HSE06 gives P substituting for N (site 1 of 2) in Ti8N3O in C2/m (1 in 9) a density of electronic states g(E) within roughly 0.4 eV on either side of the Fermi level of 0.426 states/eV per atom. HSE06 gives a germanium dopant on a phosphorus site (Ge_P) in In4N2PAs in P3m1 (site fraction 1/4) a density of electronic states g(E) within roughly 0.4 eV on either side of the Fermi level of 0.117 states/eV per atom. MS1 gives Ni2TaHf3 in Fmm2 a density of electronic states g(E) within roughly 0.4 eV on either side of the Fermi level of 0.984 states/eV per atom. r2SCAN gives a neutral carbon vacancy (V_C) in Fe2YLaCGe2 in Cm (28-atom simulation cell) (remark: doubtful) a density of electronic states g(E) within roughly 0.4 eV on either side of the Fermi level of 0.510 states/eV per atom, an electron spin polarization in an energy window around EF of -10.72 %, a net spin magnetic moment per cell of 5.406 μB and a highest spin moment of any atom of 2.924 μB. HISS gives a hafnium dopant on a scandium site (Hf_Sc) (8-fold site) in AgPdPt2Sc4 in R-3m (site fraction 1/16) a density of electronic states g(E) within roughly 0.4 eV on either side of the Fermi level of 0.469 states/eV per atom. HSE06 gives a platinum dopant on a gold site (Pt_Au) in AuVTi2 in P4/mmm (site fraction 1/8) a density of electronic states g(E) within roughly 0.4 eV on either side of the Fermi level of 0.785 states/eV per atom. HSE06 gives a zirconium dopant on a vanadium site (Zr_V) in Ni9VSc2 in P4/mmm (site fraction 1/4) a density of electronic states g(E) within roughly 0.4 eV on either side of the Fermi level of 0.361 states/eV per atom. r2SCAN gives a neutral zirconium antisite on the nickel site (Zr_Ni) in Ni2ZrSc in Fm-3m (32-atom simulation cell) a density of electronic states g(E) within roughly 0.4 eV on either side of the Fermi level of 0.923 states/eV per atom. HSE06 gives B2 MnPd in Pm-3m (remark: not the ground state) a density of electronic states g(E) within roughly 0.4 eV on either side of the Fermi level of 0.371 states/eV per atom, an electron spin polarization in an energy window around EF of -27.75 % and a highest spin moment of any atom of 4.496 μB. Experiment gives MnPd (CuAuI type, P4/mmm) an ordered moment of 4.4 μB (for Mn, 298 K, neutron diffraction). SOGGA11 gives Zr4Mg3 in I4/mmm a density of electronic states g(E) within roughly 0.4 eV on either side of the Fermi level of 0.785 states/eV per atom. HSE06 predicts that a titanium dopant on a zirconium site (Ti_Zr) in Zr2Be17 in R-3m (site fraction 1/4) has a density of electronic states g(E) within roughly 0.4 eV on either side of the Fermi level of 0.142 states/eV per atom. r2SCAN gives Ni3Co10Ir in P3m1 a density of electronic states g(E) within roughly 0.4 eV on either side of the Fermi level of 0.817 states/eV per atom, an electron spin polarization in an energy window around EF of -63.78 % and a highest spin moment of any atom of 2.071 μB.